Calculated properties

Crystal; Method; ZPL position [eV]
[OV]⁰ point defect in the 3C polytype of SiC at (+2, +2, −1) percent strain; ΔSCF r²SCAN; 0.9743